Calculated properties

Task: estimate the r2SCAN result for a Zn_{Al}-C_{Al} pair in α-aluminum oxide [No. 167] (most stable geometry for each charge state) (remark: its two charges lie on unlike sites or axes; not checked against measurements).
Answer: (0/+) level relative to the valence band maximum 0.50 eV, pressure dependence of the (+1/0) level above EV, d(ET − EV)/dP -1 meV/GPa and linear pressure coefficient of E_CBM − ε(+1/0) 51 meV/GPa

Q: What does r2SCAN+rVV10 give for the etch step HBr(g) → Br (on 1 Zr) + H (on 1 O), with the surface's Zr-F and Zr-F formed, and O-Zr and Zr-F parted (HBr splitting its H-Br bond, starting over Zr and O) on ZrO2(-111) (monoclinic), fluorinated, 18.0 F per nm² (simulation box with 1.33 nm² in-plane area) (remark: the surface is metastable, as it has a lower form)?
A: The change in zero-point energy upon adsorption, before reaction is 0.04 eV and the ΔZPE_rxn (separated reactants → product) is 0.14 eV.

Task: estimate the r2SCAN+rVV10//rev-vdW-DF2 result for Co(acac)3(ad) → Co(acac)2(ad) + acac(ad) at the cobalt (0001) surface (acac: acetylacetonate) (remark: the same calculation in rev-vdW-DF2 missed its lab check; its magnetic state may differ from rev-vdW-DF2's; close to its periodic image, so may depend on the cell's size; it probably has a faster way to split; no saddle, and the path may rise further).
Answer: forward barrier on the proposed reaction coordinate, measured from the adsorbed reactant 0.40 eV and apparent activation energy along the proposed path, relative to the reactant in the gas phase -3.02 eV

Q: What does HSE06 give for an Au_{i} center in wurtzite gallium(III) nitride [No. 186] (charge +2, spin 1/2, about Cs symmetry, nucleus: Ga with 4 N at 1.95 to 1.98 Å, 2.75 Å from the atom with the most spin) (remark: the isotropic part lacks core polarization)?
A: The ⁶⁹Ga principal hyperfine coupling constant (smallest in magnitude) is -15.2 MHz, the gallium-69 hyperfine parameter along the principal axis of second-strongest coupling is -16.9 MHz and the largest-magnitude principal value of the ⁶⁹Ga hyperfine tensor is -17.2 MHz.

Q: What does r2SCAN give for an In atom (bonded to 6 O; 2.69 Å from the defect) at interstitial H (charge +1; as a hydroxyl; nearest metals Zn at 2.5 Å, Zn at 2.5 Å, Zn at 2.6 Å, In at 2.7 Å and In at 3.2 Å) in amorphous In-Ga-Zn oxide (In:Ga:Zn = 2:1:3) (remark: not checked against measurements; a learned potential made the glass; includes a lasting rearrangement of the glass; without the cell's charged background, about 0.2 eV higher per unit of positive charge; with the core hole its sign may differ)?
A: The In 1s XPS binding energy shift (initial-state approximation) referenced to the mean of all In sites in the defect-free film is -0.17 eV and the initial-state indium 1s core-electron binding energy minus that of the same atom without the defect is 0.14 eV.

Q: What does transition-state theory on r2SCAN+rVV10 give for the reaction Se-Se + CH3OH → Se-OCH3 + H-Se of one molecule with one Se-Se bond in GeSe2 in the amorphous state (at one 2.31 Å bond picked for a low product, with the attacked Se bonded to 1 Se and 1 Ge, and the leaving Se to 1 Se and 1 Ge at an angle of 108° to the bond) (remark: not checked against measurements; a learned potential made the glass; the highest of 2 saddles; no tunnelling or back reaction)?
A: The log10 of the attempt frequency in s⁻¹ at 900 °C, including the zero-point energy factor is 12.4.

Task: estimate the DD-r2SCAN result for a V_{C}-Sc_{Si} pair in 4H-silicon carbide [No. 186] (hk configuration, C(h) and Si(k) sites, total magnetic moment 0 μ_B for q = -1 and 1 μ_B for q = -2) (remark: the spin is unsure; a lower electronic state was found; such values missed their lab check).
Answer: photoluminescence linewidth at 0 K for recombination of a valence-band hole with the defect in charge state -2 0.39 eV

Q: What does HSE06 give for a C_{O} center in ordered Hf0.5Zr0.5O2 [No. 7] (O site, CN = 2 Hf + 2 Zr, ⟨d⟩ = 2.19 Å, M = 0 μB (q = +2) and 1 μB (q = +1), metastable geometry for q = +2) (remark: one charge is never the lowest (negative U); such values missed their lab check)?
A: The emission bandwidth at 0 K for electron capture by a center of charge +2 is 0.55 eV.

Task: estimate the LAK on r2SCAN geometries result for an O atom (bonded to 4 Zn; 3.77 Å from the defect) at interstitial H (charge -1; as H on metal; nearest metals Zn at 1.6 Å, In at 1.9 Å, Ga at 3.4 Å, Zn at 3.5 Å and Zn at 3.5 Å) in non-crystalline In–Ga–Zn oxide with [In]:[Ga]:[Zn] = 2:1:2 (remark: such values missed their lab check; a learned potential made the glass; usually not the lowest form at this charge).
Answer: C_Q(¹⁷O) 1.14 MHz

Q: What does r2SCAN give for a vacant As site near the interface of Al2O3 with As-terminated In0.5Ga0.5As(001) (1.1 Å into the In0.5Ga0.5As from interface 1, the upper As-terminated (001) face of In0.5Ga0.5As against Al2O3, at a site bonded to 1 Al + 1 Ga + 1 In, Fermi level at the VBM of In0.5Ga0.5As, against grey As) (remark: one site in one model; not checked against measurements)?
A: The E_form(q = -1) is 2.36 eV.

Task: estimate the optB88-vdW//rev-vdW-DF2 result for SiH2F2* scission to SiH2F* + F* on Si-terminated ZrSi2 (021) (axis convention c < a < b) (remark: not checked against measurements).
Answer: ΔE_rxn (species adsorbed separately) -0.80 eV

Q: What does optB86b-vdW on r2SCAN geometries give for vacancy-mediated cadmium diffusion in ruthenium aluminide [No. 221] (substituting for Al, as a complex with a vacant Al site) (remark: not checked against measurements; a structure wasn't relaxed in its final electronic state; an upper bound; activation energies built on it missed their lab check)?
A: The migration barrier in all three dimensions is 3.36 eV and the energy of the highest solute–vacancy exchange transition state above the lowest-energy solute–vacancy pair is 3.36 eV.

Task: estimate the rev-vdW-DF2 with HSE06 band edges result for an Au_{i} center in orthorhombic PZO (μi = μi(pure element) for every species) (remark: a lower state may be missing; not checked against measurements).
Answer: midgap formation energy 2.85 eV and equilibrium charge state for a mid-gap Fermi level 1 e

Task: estimate the ωB97M-V/C-PCM//B3LYP-D4 result for the aqueous cleavage of the Si-O bond of SiF3-OH by H2PO4⁻ (3 further explicit waters, etchant at 1 mol/L, associative path) (remark: this method missed its lab check; in ωB97M-V/SMD it lies below a neighboring minimum, so is no barrier from that side).
Answer: Gibbs free energy of the second transition state (H transfer) relative to the separated reactants at 25 °C 2.5 kJ mol⁻¹

Task: estimate the HSE06 result for extra O atom at an interstitial site near the amorphous HfO2/amorphous In2O3 interface (1.7 Å into the amorphous HfO2 from interface 2, bonded to 2 In + 1 O at charge +2, bonded to 2 Hf + 1 In at charge -2) (remark: one site in one model; not converged with the cell's size; its depth differs with its charge; this method missed its lab check).
Answer: effective correlation energy U_eff at charge state +1 -0.17 eV

Q: What does r2SCAN on HSE06 geometries give for Li on Ga's site next to S on O's site in β-Ga2O3 [C2/m] (charge -1, spin 1/2, on the Ga site with 4 O at a mean 1.84 Å and the O site with 3 Ga at a mean 1.91 Å, about Cs symmetry, nucleus: O with 4 Ga at 1.87 to 2.09 Å, 3.03 Å from the atom with the most spin, mean of 2 alike) (remark: this charge is never the stable one; in a test radical the isotropic part was over 25% off the all-electron value)?
A: The ¹⁷O isotropic hyperfine coupling constant is -7.21 MHz and the ¹⁷O anisotropic hfi parameter (A∥ − a)/2 is -4.26 MHz.

Task: estimate the PBEsol result for Al2 cluster adsorbed on clean RuO2(110) (lowest-energy flat-lying configuration) (remark: the slab's magnetism may be an artefact).
Answer: smallest Al-Al separation within the cluster 2.95 Å, shortest adsorbate–O(surface) distance 1.85 Å, overall charge state of the cluster from Bader charge analysis 3.49 e, ms of the cluster (Hirshfeld, net) 0.0 Bohr magnetons and energy to detach the cluster from the support with its shape held frozen (positive if bound) 8.53 eV

Q: What does r2SCAN on HSE06 geometries give for a W_{Hf}-Al_{Hf} pair in monoclinic hafnia [No. 14] (charge -2, spin 3/2, about C1 symmetry, nucleus: Hf with 7 O at 1.99 to 2.29 Å, 3.83 Å from the atom with the most spin) (remark: hardly checked against measurements for such a metal; the isotropic part lacks core polarization)?
A: The isotropic hyperfine coupling constant of ¹⁷⁷Hf is 5.19 MHz and the ¹⁷⁷Hf dipolar HFC A_dip (A∥ = A_iso + 2A_dip) is -0.37 MHz.

Task: estimate the LC-ωPBE-D3(BJ)/SMD//B3LYP-D4 result for the H2O2/NH3(aq) oxidation of SiF3-H (Si-H bond) (microsolvated by 3 additional waters, 1 M etchant with its components preassociated, oxidation via a stepwise route) (remark: this method missed its lab check; no saddle was found, so a constrained structure stands in for it).
Answer: G_rel of the Si–O bond-forming, H-transfer transition state TS1 (25 °C, zero at separated reactants) 34.9 kJ mol⁻¹

Q: What does harmonic transition-state theory on r2SCAN+rVV10//rev-vdW-DF2 give for the dissociation of adsorbed SiH3N(CH3)2 into adsorbed N(CH3)2 and SiH3 on the Ni/Si-terminated NiSi(111) surface bearing 1.9 acetylacetonate (acac) per nm² (1.54 nm² cell, acac: acetylacetonate) (remark: the same calculation in rev-vdW-DF2 missed its lab check on clean surfaces' barriers; an adsorbed state may be short-lived; no saddle, and the path may rise further; may be too fast, as any rise to the separated fragments isn't counted)?
A: The log10 of the forward rate constant in s⁻¹ at 200 °C is 4.8, the log10 of the forward rate constant in s⁻¹ at 300 °C is 5.8 and the log10 of the forward rate constant in s⁻¹ at 400 °C is 6.5.

Task: estimate the r2SCAN on HSE06 geometries result for a Zr_{Si}-S_{O} pair in alpha-quartz silicon dioxide (charge -1, spin 1/2, about C1 symmetry, nucleus: Si with 4 O at 1.60 to 1.62 Å, 5.05 Å from the atom with the most spin) (remark: the isotropic part lacks core polarization).
Answer: Fermi-contact hyperfine coupling a for silicon-29 -15.0 MHz and axial spin-dipolar term b of the ²⁹Si A-tensor (A∥ = a_iso + 2b) -0.60 MHz

Q: What does r2SCAN ΔSCF give for a Ga atom (with a share of the trapped electrons; neighbours O at 1.88, 1.99, 2.03 and 2.08 Å; nearest metal In at 2.74 Å; 1.72 Å from the defect) at an O vacancy (charge 0; the missing O was bonded to 1 In and 2 Ga; nearest metals In at 1.6 Å, Ga at 1.7 Å, Ga at 2.4 Å, Ga at 3.2 Å and Ga at 3.7 Å) in amorphous indium-gallium oxide (1:2 In:Ga) (remark: not checked against measurements; a learned potential made the glass)?
A: The Ga 2p core-level binding energy shift relative to the Ga average in the defect-free film is -0.20 eV.

Q: What does LAK on r2SCAN geometries give for a Zn atom (bonded to 4 O; 2.95 Å from the defect) at an O vacancy (charge +2; the missing O was bonded to 3 Ga; nearest metals Ga at 1.8 Å, Ga at 2.2 Å, Ga at 2.5 Å, Zn at 2.9 Å and Zn at 3.8 Å) in amorphous gallium-zinc oxide (1:1 Ga:Zn) (remark: such values missed their lab check; a learned potential made the glass; includes a lasting rearrangement of the glass)?
A: The ⁶⁷Zn C_Q is -23.9 MHz.

Q: What does rev-vdW-DF2 give for an adsorbed Cl atom on Al/Co-terminated CoAl(110) in the presence of preadsorbed Co (17.6 atoms nm⁻²) (slab area 0.91 × 10⁻¹⁴ cm² per cell)?
A: The shortest adsorbate-to-substrate Cl–Co bond distance is 2.27 Å.

Q: What does RPBE on rescaled r2SCAN geometries give for interstitial Br in W [Pm-3n] (most stable site, Br next to 5 W, Br taken from HBr with release of H2) (remark: not checked against measurements)?
A: The heat of solution without zero-point correction is 9.55 eV and the solution energy with zero-point vibrational energy (ZPVE) evaluated at the r2SCAN level is 9.58 eV.

Task: estimate the r2SCAN on HSE06 geometries result for a Si_{Y}-N_{O} pair in cubic yttria [No. 206] (charge -1, spin 1/2, on the Y site with 6 O at a mean 2.28 Å, about C1 symmetry, nucleus: O with 4 Y at 2.23 to 2.30 Å, 4.26 Å from the atom with the most spin) (remark: this charge is never the stable one; in a test radical the isotropic part was over 25% off the all-electron value).
Answer: ¹⁷O isotropic hyperfine coupling constant -19.5 MHz and ¹⁷O anisotropic hfi parameter (A∥ − a)/2 -3.89 MHz

Task: estimate the harmonic transition-state theory on r2SCAN+rVV10//rev-vdW-DF2 result for the surface reaction H2O2_ads → OOH_ads + H_ads on Rh(111) with 3.0 × 10¹⁴ cm⁻² of preadsorbed CH2CHCH2 (slab area 1.01 × 10⁻¹⁴ cm² per cell) (remark: the same calculation in rev-vdW-DF2 missed its lab check on clean surfaces' barriers; any barrier to entering the layer is left out; the slab's lower magnetic state isn't used; may be too fast, as any rise to the separated fragments isn't counted; a reactant or product has no intact minimum).
Answer: log10 of the reactive sticking coefficient at 300 °C, neglecting site blocking by the layer -0.3

Task: estimate the PBEsol on r2SCAN+rVV10 geometries result for a freestanding HfO2 membrane with (111) faces and 6 cation layers, derived from the polar oIII polymorph (Pca2_1) (polar axis ∥ c, per 1×2 cell (90 Å²): 2 adsorbed OH⁻ (+P face), 2 adsorbed H⁺ (−P face), 1 Si_Hf (outermost cation layer, +P face)) (remark: not checked against measurements).
Answer: Si dopant formation energy with α-cristobalite as the source and m-HfO2 as the sink 0.406 eV per Si

Task: estimate the LC-ωPBE-D3(BJ)/SMD//B3LYP-D4 result for the wet-etch step in which H3PO4 in water breaks the Si-O bond of the SiO2 cluster model Si(OSiH3)(OH)2-OSiH3 (6 additional explicit H₂O, etchant at 1 mol L⁻¹, associative reaction path) (remark: this method missed its lab check).
Answer: Gibbs energy of activation at 25 °C taken as the largest increase from the reactants or any preceding minimum 72.4 kJ mol⁻¹ and log10 of the Eyring rate constant per bond (s⁻¹) at 25 °C and 1 M etchant 0.1

Q: What does r2SCAN+rVV10 give for Co solute at the Mo(110)∥BLG coincidence-lattice interface (solute at the most open Mo position (substitutional), 1.12 nm² per solute, 16:22 matched surface cells, 6.2° in-plane twist, -0.1% and -2.6% strain on graphene) (remark: not checked against measurements; an idealized interface, with no sites tried inside the graphene)?
A: The segregation energy ΔE_seg from a bulk Mo substitutional site (negative if bound) is -0.59 eV.

Q: What does r2SCAN ΔSCF on HSE06 geometries give for an O atom (bonded to 3 Hf at 2.01 to 2.21 Å; 0.3 Å from the defect's centre; 3.2 Å into the amorphous HfO2 from the SiO2/HfO2 interface nearest the channel's upper face) at an O vacancy (charge +2; 3.5 Å into the amorphous HfO2 from the SiO2/HfO2 interface nearest the channel's upper face) in a stack of HfO2/SiO2/Si(001) (remark: atoms' shifts narrowly missed their lab check; one small model of the interface; atoms move off their sites; the defect has rebonded away from its first site; a final state kept from drawing electrons into an empty level)?
A: The ΔEB(O 1s) relative to the same atom in the defect-free system is 0.95 eV.

Q: What does harmonic transition-state theory on r2SCAN+rVV10//rev-vdW-DF2 give for Si3H8* dissociation to SiH3SiH2SiH2* + H* on the (10-12) face of Si-terminated TaSi2 carrying 3.9 N(CH3)2 per nm² (slab area 1.53 × 10⁻¹⁴ cm² per cell) (remark: the same calculation in rev-vdW-DF2 missed its lab check on clean surfaces' barriers; an adsorbed state may be short-lived; it may split as it lands; the surface itself rearranges; the layer rearranges into a higher form than its reference, and a lower one may exist)?
A: The log10 of the forward rate constant in s⁻¹ at 200 °C is 7.9, the log10 of the forward rate constant in s⁻¹ at 300 °C is 8.2 and the log10 of the forward rate constant in s⁻¹ at 400 °C is 8.4.